OsPt2Ni (P4/mmm, #123) by DFT-r2SCAN -> density of states N(E) averaged over approximately EF ± 0.2 eV 1.224 states/eV per atom
MoReS4 (Pmma, #51), +1.5% axial strain in the [010] direction by PBE+D3(BJ) -> density of states N(E) averaged over approximately EF ± 0.4 eV 0.440 states/eV per atom, strain energy per atom 1.618 meV atom⁻¹, σ (uniaxial, tension positive) 1.934 GPa
Ge2Y2Te5 (P-3m1) by DFT (LDA) -> volume per atom 29.3 Å^3/atom
TiZnGa2 (P4/mmm, #123), +0.5% axial strain in the [001] direction by DFT-PBEsol -> calculated energy gap 0.00 eV